Compound & Symmetry & Case & Theory & Remark & Energy of substitution [eV] \\
\hline
LaP$_{2}$ (lanthanum diphosphide) & Cc & Sr atom occupying a La lattice site (site 3 of 4), site fraction 1/8 & DFT-LDA & doubtful: it includes the strain energy of another functional's geometry & 1.6 \\
Zn$_{4}$Be$_{2}$SeTe$_{5}$ & Cm & Al atom occupying a Zn lattice site (site 4 of 4), site fraction 1/12 & MACE-MPA-0 (machine-learned potential) & - & 0.0 \\
SnZn$_{2}$Rh$_{4}$Si & P4/mmm & Bi atom occupying a Sn lattice site, site fraction 1/4 & HSE06 hybrid DFT & - & 1.6 \\
IrGe$_{2}$ & Fm$\bar{3}$m & Ga atom occupying a Ge lattice site, site fraction 1/16 & BLYP & doubtful: it includes the strain energy of another functional's geometry & -0.4 \\
Ir$_{4}$MnV$_{3}$ & Cmmm & Cu atom occupying an Ir lattice site (site 2 of 2), site fraction 1/16 & r2SCAN+rVV10 & doubtful: it includes the strain energy of another functional's geometry & 1.2 \\
ScPt6Zn & P4/mmm & Mg substituting for Zn, 1 in 4 & HSE06 hybrid DFT & - & -0.9 \\
Zr$_{2}$Al$_{4}$C$_{5}$ & C2/m & Cu atom occupying an Al lattice site (site 2 of 2), site fraction 1/12 & r2SCAN meta-GGA & - & 3.1 \\
fergusonite lanthanum niobate & C2/c & Lu atom occupying a Nb lattice site, site fraction 1/4 & AM05 & doubtful: it includes the strain energy of another functional's geometry & 3.2 \\
Al$_{5}$InSr$_{4}$Ba & P$\bar{6}$m2 & Mg atom occupying an Al lattice site (3-fold site), site fraction 1/20 & DFT-LDA & doubtful: it includes the strain energy of another functional's geometry & 0.6 \\
Ga2Al2N3As & P1 & Si substituting for As (next to 1 Al and 3 Ga), 1 in 4 & GGA-PBEsol & - & 0.6 \\
Ba$_{2}$Pd$_{4}$SbBi$_{3}$ & C222 & Si atom occupying a Bi lattice site (4-fold site), site fraction 1/9 & r2SCAN meta-GGA & - & -0.1 \\
T′-La2CuO4 & I4/mmm & As substituting for O (6-fold site), 1 in 20 & SevenNet-l3i5 (machine-learned potential) & - & 3.5 \\
BeTe & F-43m & Si substituting for Te, 1 in 27 & GGA-PBEsol & doubtful & 3.5 \\
V4MnAl & P4/mmm & Ti substituting for V (next to 4 Al, 1 Mn and 9 V), 1 in 16 & MS0 & doubtful: it includes the strain energy of another functional's geometry & -0.3 \\
ZnCu$_{2}$Y$_{3}$Mg$_{3}$ & P31m & Pd atom occupying a Cu lattice site, site fraction 1/6 & MACE-MPA-0 (machine-learned potential) & - & -1.5 \\
corundum-type titanium(III) oxide & - & Hf atom occupying a Ti lattice site, site fraction 1/16 & DFT-LDA & doubtful: it includes the strain energy of another functional's geometry & 0.0 \\